HSE06 hybrid DFT gives CaYPS (R3m) a calculated band gap of 1.24 eV.
HSE06 hybrid DFT gives CuInCrS4 (Imma) a calculated band gap of 0.00 eV.
HSE06 hybrid DFT gives BaSrYBiO6 (P222) a calculated band gap of 3.72 eV.
Experiment gives B2O3 (amorphous) an optical gap of 7.2 eV. HSE06 hybrid DFT gives B2O3 (C2/m) a calculated band gap of 6.55 eV.
HSE06 hybrid DFT gives YBi3Cr4O12 (Pm) a calculated band gap of 3.74 eV.
HSE06 hybrid DFT predicts that Li10N3Br (P-6m2) has a calculated band gap of 2.48 eV.
r2SCAN meta-GGA predicts that Zr5TaFe4 (P4/mmm) has a calculated band gap of 0.00 eV.
r2SCAN+rVV10 gives La2YIn3Te6 (C2/m) a calculated band gap of 0.34 eV.
HSE06 hybrid DFT gives UO2(HSO4)2 (P21/c) a calculated band gap of 4.84 eV.
r2SCAN meta-GGA gives Sc8NiSn2 (C2/m) a calculated band gap of 0.00 eV.
r2SCAN meta-GGA gives Cs2BaCu2F7 (I4/mmm) a calculated band gap of 0.24 eV.
HSE06 hybrid DFT predicts that Sr2FeSnO6 (P4/mmm) has a calculated band gap of 0.00 eV.